{"formula": "ferroelectric o-phase (Pca21) ZrO₂ (001) layer between two grounded W (110) contacts", "case": "8 cation planes thick, bcc W strained to fit the film, abrupt single-domain model, polarization counted from cubic fluorite, with 1 O added for each outermost cation at its top interface, polarized away from the top interface, at the interface that the polarization points away from", "xc": "r2SCAN+rVV10", "remark": "not checked against measurements", "number of contacts per unit area between film O and electrode W atoms [per nm²]": 32.5, "shortest distance from a film oxygen atom to an electrode tungsten atom [Å]": 1.95, "mean interfacial bond length between film O and electrode W [Å]": 2.10, "number of contacts per unit area between film Zr and electrode W atoms [per nm²]": 21.3, "shortest distance from a film zirconium atom to an electrode tungsten atom [Å]": 3.17, "mean interfacial bond length between film Zr and electrode W [Å]": 3.56}
{"formula": "ferroelectric o-phase (Pca21) HfO₂ (001) layer between two grounded W (110) contacts", "case": "8 cation planes thick, bcc W strained to fit the film, abrupt single-domain model, polarization counted from cubic fluorite, with 1/2 O removed for each outermost cation at its top interface, polarized toward the top interface, at the interface that the polarization points away from", "xc": "r2SCAN+rVV10", "remark": "not checked against measurements", "number of contacts per unit area between film O and electrode W atoms [per nm²]": 19.1, "shortest distance from a film oxygen atom to an electrode tungsten atom [Å]": 2.07, "mean interfacial bond length between film O and electrode W [Å]": 2.19, "number of contacts per unit area between film Hf and electrode W atoms [per nm²]": 28.0, "shortest distance from a film hafnium atom to an electrode tungsten atom [Å]": 2.91, "mean interfacial bond length between film Hf and electrode W [Å]": 3.42}